First-principles data

According to DFT (PBEsol), ferroelectric TaLiO3 (+1.6% strain applied along the [0001] axis) has a mean lateral strain ε_lat of -0.458 %. According to SevenNet-0+D3(BJ) (machine-learned potential), AlBiO3 [R-3, rhombohedral] (remark: doubtful: it relaxed to a cell whose proportions differ from the given one's by over 8%) has a volume per atom of 13.0 Å^3/atom.